Formula	Symmetry	System	Method	Density of states within about 0.4 eV of the Fermi level [states/eV per atom]
La5 O1 Sn3	P63/mcm	substitutional phosphorus impurity at the oxygen site, 1 in 4	r²SCAN+D3(BJ)	0.535
Mn2 Si1 W1	Fm-3m	-	r2SCAN meta-GGA	0.426